DFT results

## α-cristobalite SiO2(101) with 4.9 single silanols per nm², band of the torsion of OH bonded to Si (mixed with the Si-O stretch of OH bonded to Hf and Si; one mode per cell) at the reacting site after the step O-Hf(OMe)3* → O-HfH(OMe)2* + H2C=O (earlier: Hf(OMe)4 monomer binds at O-H and loses OMe as MeOH), 1.6 nm² cell
r2SCAN+rVV10 results
remark: the product may have lower forms
weight of the assigned motion in the band: 65 %